At the DFT-r2SCAN level, substitutional Hg on the Si site in zinc-blende SiGe (ordered compound, not a random alloy, M_tot(q = -1) = 1 μB, M_tot(q = -2) = 0 μB) (remark: the carrier changes its orbital on the way; less sure for a partly filled level; a real capture probably passes through an excited state; such barriers missed their lab check, and real ones can be far lower) shows a classical capture barrier from the configuration-coordinate curves (electron capture at charge -1) of 0.16 eV, a Marcus capture barrier (electron capture at charge -1) of 0.28 eV and a Marcus capture barrier (hole capture at charge -2) of 0.96 eV.